Task: estimate the MACE-MPA-0 (machine-learned potential) result for Hf6AlSiC4 (P-6m2).
Answer: frequency of the lowest Γ-point optical mode (negative values denote imaginary frequencies) 45.60 1/cm

Q: What does PBEsol give for ordered Mg0.5Zn0.5S0.25Se0.75 (P3m1) (+1% biaxial strain in the (0001) plane, other dimensions held)?
A: The frequency of the lowest Γ-point optical mode (negative values denote imaginary frequencies) is 39.51 1/cm, the ε_∞ (isotropic average) is 5.722 and the isotropically averaged refractive index n(λ → ∞) is 2.392.

Task: estimate the MACE-MPA-0 (machine-learned potential) result for HfRu2IrO8 (Pmmm).
Answer: frequency of the lowest Γ-point optical mode (negative values denote imaginary frequencies) 62.75 1/cm

Task: estimate the PBE result for RbH (P63/mmc).
Answer: frequency of the lowest Γ-point optical mode (negative values denote imaginary frequencies) 55.41 1/cm

Q: What does PBEsol give for Ag2SeBr6 (Fm-3m)?
A: The frequency of the lowest Γ-point optical mode (negative values denote imaginary frequencies) is -91.12 1/cm and the double refraction (n_e − n_o) is 0.000.

Task: estimate the r²SCAN+rVV10 result for 2H-WS2 (P63/mmc).
Answer: frequency of the lowest Γ-point optical mode (negative values denote imaginary frequencies) 24.93 1/cm

Q: What does PET-OMat-S (machine-learned potential) give for TiMoCoAl (Pmmm) (+1.5% biaxial strain in the (010) plane)?
A: The frequency of the lowest Γ-point optical mode (negative values denote imaginary frequencies) is 106.0 1/cm.

Q: What does PBE give for Pb2CdSeTe2 (P-3m1)?
A: The frequency of the lowest Γ-point optical mode (negative values denote imaginary frequencies) is 37.04 1/cm.

Task: estimate the PBEsol result for Na2HOI (Pnma).
Answer: frequency of the lowest Γ-point optical mode (negative values denote imaginary frequencies) 26.44 1/cm

Task: estimate the EAM (force field) result for Mg2Pb (Fm-3m) (+1% uniaxial strain along [110]).
Answer: frequency of the lowest Γ-point optical mode (negative values denote imaginary frequencies) 156.3 1/cm

Task: estimate the PBEsol result for Pt3HgO6 (Cmmm).
Answer: frequency of the lowest Γ-point optical mode (negative values denote imaginary frequencies) 71.53 1/cm

Task: estimate the rev-vdW-DF2 result for L12 TaRh3.
Answer: frequency of the lowest Γ-point optical mode (negative values denote imaginary frequencies) 121.1 1/cm

Task: estimate the AM05 result for Hf2Ag (I4/mmm) (-1.5% biaxial strain in the (001) plane) (remark: doubtful: differences from other cells or methods may come from unequal k-meshes, smearings or other settings).
Answer: frequency of the lowest Γ-point optical mode (negative values denote imaginary frequencies) 112.0 1/cm

Task: estimate the PET-OMat-S (machine-learned potential) result for Nb2MnCo3 (P63/mmc).
Answer: frequency of the lowest Γ-point optical mode (negative values denote imaginary frequencies) 83.41 1/cm

Task: estimate the PET-OMAD-S (machine-learned potential) result for BiGaPSb (Pmm2).
Answer: frequency of the lowest Γ-point optical mode (negative values denote imaginary frequencies) 48.84 1/cm

Q: What does PBEsol give for Ti6ZnAlC2 (P4/mmm)?
A: The frequency of the lowest Γ-point optical mode (negative values denote imaginary frequencies) is 144.2 1/cm.

Task: estimate the PET-OMat-S (machine-learned potential) result for Mo3ZrNb2N6 (P3m1).
Answer: frequency of the lowest Γ-point optical mode (negative values denote imaginary frequencies) 79.79 1/cm

Q: What does PET-OMat-S (machine-learned potential) give for AlB4P5 (Cm)?
A: The frequency of the lowest Γ-point optical mode (negative values denote imaginary frequencies) is 138.9 1/cm.

Task: estimate the PBEsol result for scheelite-type YVO4 (I41/a).
Answer: frequency of the lowest Γ-point optical mode (negative values denote imaginary frequencies) 148.8 1/cm, ε_∞ (isotropic average) 5.101, isotropically averaged refractive index n(λ → ∞) 2.259 and double refraction (n_e − n_o) -0.101
In experiments on YVO4 (I41/amd), the size of the birefringence is 0.2225 (single crystal, at 633 nm, 298 K). In experiments on YVO4 (tetragonal, I41/amd), the refractive index is 2.1 (single crystal, average index).

Task: estimate the PBE result for cubic perovskite PbSnO3 (Pm-3m).
Answer: frequency of the lowest Γ-point optical mode (negative values denote imaginary frequencies) -130.1 1/cm

Q: What does PBE give for YSc2InN4 (P4/mmm)?
A: The frequency of the lowest Γ-point optical mode (negative values denote imaginary frequencies) is 74.78 1/cm.

Task: estimate the PBEsol result for AlPb2PS6 (Fm-3m).
Answer: frequency of the lowest Γ-point optical mode (negative values denote imaginary frequencies) -162.3 1/cm

Task: estimate the MEAM (force field) result for Mn2FeNi3 (Pmmm) (remark: doubtful: it relaxed to a cell whose proportions differ from the given one's by over 8%).
Answer: frequency of the lowest Γ-point optical mode (negative values denote imaginary frequencies) 96.31 1/cm

Task: estimate the PBE result for rhombohedral perovskite BiAlO3.
Answer: frequency of the lowest Γ-point optical mode (negative values denote imaginary frequencies) 77.06 1/cm

Q: What does PBE give for ordered Sn0.25Si0.75 (P-4m2) (-3% biaxial strain in the (001) plane)?
A: The frequency of the lowest Γ-point optical mode (negative values denote imaginary frequencies) is 91.27 1/cm.

Task: estimate the PBE+D3 result for InBNP (P-6m2).
Answer: frequency of the lowest Γ-point optical mode (negative values denote imaginary frequencies) -138.7 1/cm

Task: estimate the PBE result for ordered Mg0.25Zn0.5Hg0.25Se (Pmm2) (-1% biaxial strain in the (001) plane).
Answer: frequency of the lowest Γ-point optical mode (negative values denote imaginary frequencies) 28.68 1/cm

Q: What does MACE-MPA-0 (machine-learned potential) give for HfTa3Se8 (I-42m)?
A: The frequency of the lowest Γ-point optical mode (negative values denote imaginary frequencies) is -31.35 1/cm.

Q: What does rev-vdW-DF2 give for ordered AlSe0.5S0.5 (P-6m2)?
A: The frequency of the lowest Γ-point optical mode (negative values denote imaginary frequencies) is 22.62 1/cm.

Task: estimate the r²SCAN+D3(BJ) result for wurtzite InAs (P63mc).
Answer: frequency of the lowest Γ-point optical mode (negative values denote imaginary frequencies) 40.59 1/cm

Q: What does SevenNet-l3i5 (machine-learned potential) give for AuCu9In2 (P3m1)?
A: The frequency of the lowest Γ-point optical mode (negative values denote imaginary frequencies) is 21.67 1/cm.

Task: estimate the MACE-MPA-0 (machine-learned potential) result for VMnZn6 (P4/mmm).
Answer: frequency of the lowest Γ-point optical mode (negative values denote imaginary frequencies) 109.6 1/cm